{"formula": "CsK₂O₈P₂Sc", "sg": "P-3m1, No. 164", "case": "neutral Pᵢ, 28-atom supercell", "xc": "r²SCAN", "net spin moment of the cell [μB]": 1, "largest spin moment on one atom [μB]": 0.181}